α-cristobalite SiO2(101) with 4.9 single silanols per nm², band of the O-C stretch of CH3 bonded to O (mixed with the Hf-O stretch of O bonded to C and Hf; the highest in wavenumber of 3 such; one mode per cell) at the reacting site before the step O-Hf(OMe)3* + H2O → O-Hf(OH)(OMe)2* + MeOH (earlier: Hf(OMe)4 monomer binds at O-H and loses OMe as MeOH), 1.6 nm² cell
functional: r²SCAN+rVV10
remark: not checked against measurements
infrared intensity (per cell, field normal to the surface): 160 km/mol

the gas-phase silylation Cu(acac)2 + SiHCl3 → Cu(SiCl3)(acac) + Hacac, Hacac: acetylacetone (enol), acac: acetylacetonate
functional: ωB97M-V//ωB97X-D3(BJ)
remark: not checked against measurements
activation enthalpy at 298 K (from separated reactants, doublet path): 134.1 kJ/mol

InP in F-43m, N on P's site at the P core of the 30° Shockley partial, Burgers vector 1/6⟨112⟩, line along ⟨110⟩, glide plane (111), core structure: glide set, with its core atoms paired along the line, one defect per 16.7 Å of line
functional: r2SCAN
distance from N to its nearest atom (in the bulk, charge 0): 2.25 Å
Löwdin charge of N (in the bulk, charge 0): -0.81 e
relaxation volume (in the bulk, charge 0): -25.2 Å³

bare C54-TiSi2(001), Cl atom (bonded to Ti of the surface) of reacted SiMe2Cl2 (split into C2H6ClSi (on Si and Ti) and Cl (on Ti)), coverage 0.64 per nm²
functional: r²SCAN ΔSCF on r²SCAN+rVV10 geometries
remark: its lab check passed, but had no case like this; the thin slab distorts; the surface is metastable, as it has a lower form; other products may be lower
core-level Cl 2p3/2 binding energy (from the Fermi level, calibrated to one measured line): 198.15 eV

reaction Rh(C2H4)2(Cp)* → Rh(C2H4)(Cp)* + C2H4* on Rh(111) precovered with 12.7 H per nm², slab cell with a surface area of 1.57 nm²
functional: rev-vdW-DF2
remark: this method missed its lab check on clean surfaces' barriers; any barrier to entering the layer is left out; only an estimate, as no saddle converged
energy of the transition state relative to the gas-phase reactant: 0.15 eV

β-silicon nitride, Ir$_{Si}$ defect, q = +1, defect density 1×10²⁰ cm⁻³, without phonon-carrier scattering, orientational average
functional: HSE06 (partly with r²SCAN force constants) + T-matrix and Boltzmann transport
remark: the same calculation in r2SCAN missed its lab check on dopants that give free carriers; the defect's scattering is probably a little low; this method makes the pure crystal's conductivity far too high
lattice thermal conductivity at 200 K: 62.7 W/(m K)
lattice thermal conductivity at 400 K: 45.1 W/(m K)
lattice thermal conductivity at 600 K: 35.3 W/(m K)

Hf$_{0.5}$Zr$_{0.5}$O$_2$ (Pca2₁), film constrained in plane to the (101) net of the polar phase, biaxially strained by 0%, own lowest-energy orientation, alloy modeled by one Hf$_{16}$Zr$_{16}$O$_{64}$ SQS
functional: LDA
remark: not checked against measurements
energy relative to the polar Pca21 film: 0.0 meV per formula unit

interstitial H atom near the interface of Al$_2$O$_3$ with Al$_{0.25}$Ga$_{0.75}$N(0001), N-face (000$\bar{1}$) Al$_{0.25}$Ga$_{0.75}$N/Al$_2$O$_3$ interface 2, 0.9 Å on the Al$_{0.25}$Ga$_{0.75}$N side, bonded to 1 N in charge state +1, to 2 Al in charge state -1
functional: TASK
remark: one site in one model; its depth differs with its charge; the same calculation in HSE06 missed its lab check
transition level above valence band of Al0.25Ga0.75N (+1/-1): 2.87 eV

amorphous In-Ga oxide (In:Ga = 1:1), O atom (bonded to 2 In and 2 Ga; to 2 In and 1 Ga without the defect; 3.39 Å from the defect) at an O vacancy (charge +2; the missing O was bonded to 1 In and 2 Ga; nearest metals Ga at 1.8 Å, In at 1.9 Å, Ga at 2.9 Å, Ga at 3.2 Å and In at 3.7 Å)
functional: LAK on r²SCAN geometries
remark: such values missed their lab check; a learned potential made the glass
quadrupole coupling C_Q of ¹⁷O: 2.61 MHz

pristine p(2×2)-reconstructed Ge(100) with buckled dimers, O atom (bonded to H and C) of intact adsorbed CF3COOH, adsorbed at a surface density of 0.78 × 10¹⁴ per cm²
functional: HSE06 ΔSCF on r²SCAN+rVV10 geometries
remark: not checked against measurements
core-level O 1s binding-energy shift (relative to O bonded to H and C in gaseous CF3COOH): -4.00 eV

bare Ni(111), ordered monolayer of the phosphonic acid C11H23O3P (R-PO(OH)2 → RPO3H* + ½ H2, R = undec-10-enyl), 3.85 molecules per nm², 1 per cell
functional: rev-vdW-DF2
remark: this kind of calculation missed its lab check; such changes were mostly too negative
change in work function on coating: -0.87 eV

amorphous In-Ga-Zn oxide (In:Ga:Zn = 3:1:1), O atom (bonded to 3 In and 1 Zn; 3.72 Å from the defect) at interstitial H (charge +1; as a hydroxyl; nearest metals In at 2.4 Å, Zn at 2.6 Å, In at 2.6 Å, In at 2.9 Å and Ga at 3.0 Å)
functional: LAK on r²SCAN geometries
remark: such values missed their lab check; a learned potential made the glass
quadrupole coupling C_Q of ¹⁷O: -1.68 MHz